Simulation summary

When Fe migration by the vacancy mechanism in HfB2 in P6/mmm (on Hf's site, paired with a vacancy of Hf) is calculated with optB86b-vdW on r2SCAN geometries (remark: not checked against measurements; an upper bound; activation energies built on it missed their lab check), the activation energy for migration within the (001) plane is 4.91 eV and the highest transition-state energy among the impurity hops, referenced to the ground-state impurity–vacancy complex is 2.12 eV.

When the reaction O-H* + (O)2GaEt* → (O)3Ga* + C2H6 (later ligand exchange; following O-H* + GaEt3 → O-GaEt2* + C2H6 and then O-H* + O-GaEt2* → (O)2GaEt* + C2H6; the grafted Ga is bonded to two O and one OH of the surface) on hydroxylated α-Al2O3(0001), with 15.3 bridging OH per nm² (1.37 nm² cell) is calculated with r2SCAN+rVV10 (remark: charges from the smooth valence density), the net charge on the reacting O atom from Bader analysis of the transition state is -1.45 e, the net charge on the reacting H atom from Bader analysis of the transition state is 0.43 e, the net charge on the reacting Ga atom from Bader analysis of the transition state is 1.83 e and the net charge on the reacting C atom from Bader analysis of the transition state is -0.42 e.